At the DFT-PBEsol level, layered hexagonal GaN co-doped with 8.33 cat% Ca and 8.33 cat% Hf, held flat (epitaxially strained to the (0001) plane of the wurtzite phase at -2% biaxial strain, single Ga₄₀Ca₄Hf₄N₄₈ SQS) (remark: not checked against measurements) shows a relative energy with respect to the wurtzite film of 514.6 meV per formula unit.